Calculated properties

ordered Sn0.5Si0.5O2 [Cmmm, no. 65] by DFT-PBEsol => cell volume per atom 9.9 A^3/atom
TiNb2Mn3 [P4/mmm] by SevenNet-l3i5 (machine-learned potential) => bulk modulus B0 195 GPa